Simulation summary

According to PET-MAD-S 1.6 (machine-learned potential), Ta3NbO10 (Pmm2) (+0.5% biaxial strain in the (001) plane) has an energy relative to the unstrained cell of 0.705 meV/atom and a mean in-plane stress, positive in tension of 1.808 GPa.

At the AM05 level, 15R-SiC (R3m) shows a hole mass (harmonic mean over directions) of 0.620 m_e. Experiment gives SiC (α, P63mc) a hole mass of 1 m_e (weighted average).